DFT results

Q: What does r2SCAN+rVV10 give for a film of trigonal CaO2H2(0001) on cubic YNiBi(110)?
A: The work of separation is 0.55 J/m2, the shortest interatomic distance across the interface is 2.30 Å and the interface dipole Δ is -3.12 eV.

Q: What does r2SCAN+rVV10 with HSE06 band edges give for R-3 TiNb3O6(10-11) on P-3m1 HfSe2(0001)?
A: The valence band lineup (TiNb3O6 measured from HfSe2) is 0.38 eV and the conduction band lineup (TiNb3O6 measured from HfSe2) is 0.73 eV.